DFT results

Calculations on Sr2MnZrO6 (space group Fm-3m) with r2SCAN+U yield a ∂Eg/∂p of 44.1 meV/GPa, a theoretical band-gap deformation potential dE_g/d ln V of -7.90 eV, a theoretical volume deformation potential of the minimum direct band gap of -7.90 eV, a logarithmic derivative of the magnetic moment with respect to volume of 0.46 and an incompressibility K of 179 GPa.

Calculations on Ac2PH2Cl (space group P-3m1) with r²SCAN yield a ∂Eg/∂p of -31.4 meV/GPa, a theoretical band-gap deformation potential dE_g/d ln V of 1.65 eV, a theoretical volume deformation potential of the minimum direct band gap of 1.65 eV and an incompressibility K of 52.6 GPa.

With r²SCAN, we obtain for In2P2O7 (space group P2_1/c) a ∂Eg/∂p of -53.9 meV/GPa, a theoretical band-gap deformation potential dE_g/d ln V of 2.71 eV, a theoretical volume deformation potential of the minimum direct band gap of 2.69 eV and an incompressibility K of 50.3 GPa.

With r2SCAN+rVV10, we obtain for Ca2ZnSb2 (space group Cmc2_1) a ∂Eg/∂p of -173 meV/GPa, a theoretical band-gap deformation potential dE_g/d ln V of 6.05 eV, a theoretical volume deformation potential of the minimum direct band gap of 4.94 eV and an incompressibility K of 35.1 GPa.

Calculations on Fe3CrV4O16 (space group C2) with r2SCAN+U yield a ∂Eg/∂p of -9.4 meV/GPa, a theoretical band-gap deformation potential dE_g/d ln V of 1.40 eV, a theoretical volume deformation potential of the minimum direct band gap of 1.13 eV, a logarithmic derivative of the magnetic moment with respect to volume of 0.13 and an incompressibility K of 149 GPa.

With r²SCAN, we obtain for BaYCuS3 (space group P2_1/m) a ∂Eg/∂p of -10.2 meV/GPa, a theoretical band-gap deformation potential dE_g/d ln V of 0.58 eV, a theoretical volume deformation potential of the minimum direct band gap of 0.58 eV and an incompressibility K of 57.0 GPa.

With r2SCAN+rVV10, we obtain for Na4HgP2 (space group R-3m) a ∂Eg/∂p of -64.9 meV/GPa, a theoretical band-gap deformation potential dE_g/d ln V of 1.74 eV, a theoretical volume deformation potential of the minimum direct band gap of -2.38 eV and an incompressibility K of 26.8 GPa.

Calculations on NdBi2O4Br (space group P4/mmm) with r²SCAN (remark: 4f levels left out) yield a ∂Eg/∂p of -42.3 meV/GPa, a theoretical band-gap deformation potential dE_g/d ln V of 2.67 eV, a theoretical volume deformation potential of the minimum direct band gap of 2.21 eV and an incompressibility K of 63.0 GPa.

Calculations on Tl2MnF6 (space group Fm-3m) with r2SCAN+U yield a ∂Eg/∂p of -200 meV/GPa, a theoretical band-gap deformation potential dE_g/d ln V of 4.86 eV, a theoretical volume deformation potential of the minimum direct band gap of 4.82 eV, a logarithmic derivative of the magnetic moment with respect to volume of 0.04 and an incompressibility K of 24.4 GPa.

With r2SCAN+rVV10, we obtain for Ba2FeSbSe5 (space group Pnma) a ∂Eg/∂p of -94.0 meV/GPa, a theoretical band-gap deformation potential dE_g/d ln V of 2.87 eV, a theoretical volume deformation potential of the minimum direct band gap of 2.13 eV, a logarithmic derivative of the magnetic moment with respect to volume of 0.15 and an incompressibility K of 30.5 GPa.

Calculations on SrO (space group P6_3/mmc) with r²SCAN yield a ∂Eg/∂p of 7.9 meV/GPa, a theoretical band-gap deformation potential dE_g/d ln V of -0.70 eV, a theoretical volume deformation potential of the minimum direct band gap of -6.07 eV and an incompressibility K of 89.7 GPa. Experiment gives SrO (Fm-3m) a bulk modulus of 89.28 GPa (298 K, isothermal).

Calculations on Zn2P2S6 (space group R-3) with r2SCAN+rVV10 yield a ∂Eg/∂p of 56.5 meV/GPa, a theoretical band-gap deformation potential dE_g/d ln V of -1.54 eV, a theoretical volume deformation potential of the minimum direct band gap of 0.37 eV and an incompressibility K of 27.4 GPa.

With r²SCAN, we obtain for Li2B2Se5 (space group C2/c) a ∂Eg/∂p of -9.4 meV/GPa, a theoretical band-gap deformation potential dE_g/d ln V of 0.43 eV, a theoretical volume deformation potential of the minimum direct band gap of 0.49 eV and an incompressibility K of 45.1 GPa.

Calculations on Ge3(PO4)F3 (space group P1) with r²SCAN yield a ∂Eg/∂p of -127 meV/GPa, a theoretical band-gap deformation potential dE_g/d ln V of 1.40 eV, a theoretical volume deformation potential of the minimum direct band gap of 1.52 eV and an incompressibility K of 11.0 GPa.

With r²SCAN, we obtain for Rb2CdPb (space group Cmcm) a ∂Eg/∂p of -50.1 meV/GPa, a theoretical band-gap deformation potential dE_g/d ln V of 0.62 eV, a theoretical volume deformation potential of the minimum direct band gap of 1.05 eV and an incompressibility K of 12.4 GPa.

Calculations on CuP4N7 (space group Pmn2_1) with r²SCAN yield a ∂Eg/∂p of 33.1 meV/GPa, a theoretical band-gap deformation potential dE_g/d ln V of -4.48 eV and an incompressibility K of 135 GPa.

Calculations on spinel Cu2GeO4 with r²SCAN yield a ∂Eg/∂p of 13.4 meV/GPa, a theoretical band-gap deformation potential dE_g/d ln V of -0.94 eV, a theoretical volume deformation potential of the minimum direct band gap of -0.76 eV, a logarithmic derivative of the magnetic moment with respect to volume of 0.00 and an incompressibility K of 70.2 GPa.

With r²SCAN, we obtain for BaMgZn2F8 (space group P-1) a ∂Eg/∂p of 29.5 meV/GPa, a theoretical band-gap deformation potential dE_g/d ln V of -1.47 eV, a theoretical volume deformation potential of the minimum direct band gap of -1.21 eV and an incompressibility K of 49.8 GPa.

With r2SCAN+U, we obtain for ScVSbO6 (space group C2/c) a ∂Eg/∂p of -6.5 meV/GPa, a theoretical band-gap deformation potential dE_g/d ln V of 1.11 eV, a theoretical volume deformation potential of the minimum direct band gap of 0.89 eV, a logarithmic derivative of the magnetic moment with respect to volume of 0.38 and an incompressibility K of 171 GPa.

Calculations on NaCuHfSe3 (space group Pnma) with r²SCAN yield a ∂Eg/∂p of -23.9 meV/GPa, a theoretical band-gap deformation potential dE_g/d ln V of 0.84 eV, a theoretical volume deformation potential of the minimum direct band gap of 0.84 eV and an incompressibility K of 35.1 GPa.

With r²SCAN, we obtain for ZnAlF5 (space group Immm) a ∂Eg/∂p of 30.6 meV/GPa, a theoretical band-gap deformation potential dE_g/d ln V of -3.49 eV and an incompressibility K of 114 GPa.

Calculations on Na6CaCl8 (space group Fm-3m) with r²SCAN yield a ∂Eg/∂p of 165 meV/GPa, a theoretical band-gap deformation potential dE_g/d ln V of -3.67 eV, a theoretical volume deformation potential of the minimum direct band gap of -3.67 eV and an incompressibility K of 22.2 GPa.

With r2SCAN+rVV10, we obtain for C3H6ClN3O4 (space group Cmc21) a ∂Eg/∂p of 4.2 meV/GPa, a theoretical band-gap deformation potential dE_g/d ln V of -0.08 eV, a theoretical volume deformation potential of the minimum direct band gap of -0.75 eV and an incompressibility K of 19.9 GPa.

Calculations on MgTiIrGa (space group F-43m) with r²SCAN yield a ∂Eg/∂p of 5.6 meV/GPa, a theoretical band-gap deformation potential dE_g/d ln V of -0.91 eV, a theoretical volume deformation potential of the minimum direct band gap of -2.12 eV and an incompressibility K of 162 GPa.

With r²SCAN, we obtain for Bi14O16(SeO4)5 (space group C2) a ∂Eg/∂p of -18.5 meV/GPa, a theoretical band-gap deformation potential dE_g/d ln V of 1.40 eV, a theoretical volume deformation potential of the minimum direct band gap of 1.39 eV and an incompressibility K of 75.8 GPa.

With r²SCAN, we obtain for LiNbO3 (space group C2/c) a ∂Eg/∂p of 15.4 meV/GPa, a theoretical band-gap deformation potential dE_g/d ln V of -1.07 eV, a theoretical volume deformation potential of the minimum direct band gap of -0.64 eV and an incompressibility K of 69.9 GPa. Experimentally, LiNbO3 (trigonal, R3c) has a bulk modulus of 117.38 GPa (single crystal, 298 K, Hill average of single-crystal constants, adiabatic, ultrasonic pulse).

With r²SCAN, we obtain for Rb4B9S9 (space group P-1) a ∂Eg/∂p of -81.5 meV/GPa, a theoretical band-gap deformation potential dE_g/d ln V of 1.17 eV, a theoretical volume deformation potential of the minimum direct band gap of 0.96 eV and an incompressibility K of 14.4 GPa.

Calculations on Ca3SeS2 (space group Immm) with r²SCAN yield a ∂Eg/∂p of -40.1 meV/GPa, a theoretical band-gap deformation potential dE_g/d ln V of 2.32 eV, a theoretical volume deformation potential of the minimum direct band gap of 1.23 eV and an incompressibility K of 57.9 GPa.

Calculations on ordered CdTe0.2S0.8 (space group P3m1) with r2SCAN+rVV10 yield a ∂Eg/∂p of 0.8 meV/GPa, a theoretical band-gap deformation potential dE_g/d ln V of -0.04 eV, a theoretical volume deformation potential of the minimum direct band gap of -0.04 eV and an incompressibility K of 57.1 GPa.

Calculations on Sr3YCoO6 (space group R-3c) with r2SCAN+U yield a ∂Eg/∂p of 5.5 meV/GPa, a theoretical band-gap deformation potential dE_g/d ln V of -0.67 eV, a theoretical volume deformation potential of the minimum direct band gap of -0.88 eV and an incompressibility K of 121 GPa.

Calculations on W2MoTe2Se4 (space group P3m1) with r2SCAN+rVV10 yield a ∂Eg/∂p of 64.4 meV/GPa, a theoretical band-gap deformation potential dE_g/d ln V of -2.18 eV, a theoretical volume deformation potential of the minimum direct band gap of -2.18 eV and an incompressibility K of 33.8 GPa.

With r²SCAN, we obtain for Na4SiO4 (space group P-1) a ∂Eg/∂p of 69.5 meV/GPa, a theoretical band-gap deformation potential dE_g/d ln V of -4.48 eV, a theoretical volume deformation potential of the minimum direct band gap of -4.56 eV and an incompressibility K of 64.4 GPa.